Calculated properties

According to DFT-PBEsol, the (11-20) surface of SrGaAl (P-6m2) (8.7 Å film) has a mean distance to the nearest neighbour of 2.820 Å, a distance between the film's outermost nuclei of 6.752 Å and a shortest distance between two atoms of 2.499 Å.
According to DFT-PBE, the (112̄0) face of Pb₃S₂Se (P3̄m1) (4.3 Å film) has a mean distance to the nearest neighbour of 2.746 Å, a distance between the film's outermost nuclei of 2.075 Å and a shortest distance between two atoms of 2.723 Å.
At the DFT-r2SCAN level, the (111) face of cubic rubidium sulphide (4.5 Å film) shows a mean distance to the nearest neighbour of 3.372 Å, a distance between the film's outermost nuclei of 2.280 Å and a shortest distance between two atoms of 3.372 Å.
According to DFT-PBE, the (001) face of Mg₂Ag₅ (C2/m) (13.2 Å film) has a mean distance to the nearest neighbour of 2.867 Å, a distance between the film's outermost nuclei of 11.92 Å and a shortest distance between two atoms of 2.827 Å.
At the PBE+D3(BJ) level, an isolated sheet of β-triniobium octabromide (1 layer) shows a mean distance to the nearest neighbour of 2.625 Å, a height between the outermost atoms of 3.746 Å and a lattice constant a of 7.061 Å.
According to DFT-PBEsol, a (001) film of Cr (about 10 Å thick, with Ni for the outermost Cr) has a mean distance to the nearest neighbour of 2.406 Å, a height between the outermost atoms of 8.203 Å and a distance from a replaced site to the nearest atom of the rest of the film of 2.399 Å.
At the DFT-PBEsol level, the (001) surface of Rh3Te4 (C2/m) (11.9 Å film) shows a mean distance to the nearest neighbour of 2.578 Å, a distance between the film's outermost nuclei of 10.95 Å and a shortest distance between two atoms of 2.547 Å.
According to DFT-PBEsol, the (010) face of GeSiN₂O (Cc) (11.3 Å film) has a mean distance to the nearest neighbour of 1.689 Å, a distance between the film's outermost nuclei of 9.982 Å and a shortest distance between two atoms of 1.619 Å.